Computed values

At the r2SCAN+rVV10 level, GaMe3 adsorbed on bare Co(0001) (non-dissociative adsorption, θ = 1.19 nm⁻²) (remark: this method missed its lab check; at best metastable, as a reacted form is lower in r2SCAN+rVV10) shows an adsorption energy (negative if bound) of -1.22 eV.

At the RPBE//rev-vdW-DF2 level, H2 adsorbed on Al-terminated θ-CuAl2(001) precovered with 2.7 (Cp) per nm² (A = 1.83 nm²) (remark: the same calculation in rev-vdW-DF2 missed its lab check on clean surfaces) shows an adsorption energy (negative if bound) of 0.05 eV.

According to rev-vdW-DF2, BCl2 on the bare copper (111) surface (non-dissociative adsorption, θ = 1.14 nm⁻²) (remark: the same calculation in r2SCAN+rVV10 missed its lab check) has an adsorption energy (negative if bound) of -2.43 eV.

According to ωB97M-V//r2SCAN+rVV10, SiHMe3 adsorbed on bare α-Al2O3(0001) (non-dissociative adsorption, θ = 0.73 nm⁻²) (remark: not checked against measurements; at best metastable, as a reacted form is lower in r2SCAN+rVV10) has an adsorption energy (negative if bound) of -0.97 eV.

According to ωB97M-V//r2SCAN+rVV10, clean InP(110) with adsorbed TiCl4 (non-dissociative adsorption, θ = 0.68 nm⁻²) (remark: the same calculation in r2SCAN+rVV10 missed its lab check) has an adsorption energy (negative if bound) of -1.28 eV.

At the ωB97M-V//r2SCAN+rVV10 level, H2S adsorbed on hydroxylated wurtzite ZnO(0001) with 5.6 bridging OH per nm² (non-dissociative adsorption, θ = 0.92 nm⁻²) (remark: not checked against measurements; the slab has an unscreened polarization field; at best metastable, as a reacted form is lower in r2SCAN+rVV10; a bond of the surface opens) shows an adsorption energy (negative if bound) of -0.38 eV.

According to optB88-vdW//rev-vdW-DF2, SiHF3 adspecies on the Si termination of tetragonal WSi2(112) (remark: the same calculation in rev-vdW-DF2 missed its lab check) has an adsorption energy (negative if bound) of -0.29 eV and a formation energy (against HF(g), SiH4(g) and H2(g)) of -4.36 eV.

According to RPBE-D3//r2SCAN+rVV10, AlF3 adsorbed on α-cristobalite SiO2(101) with 4.9 × 10¹⁴ single silanols per cm² (non-dissociative adsorption, θ = 0.61 nm⁻²) (remark: the same calculation in r2SCAN+rVV10 missed its lab check; counts from the monomer, though the vapour can be largely dimers) has an adsorption energy (negative if bound) of -1.54 eV.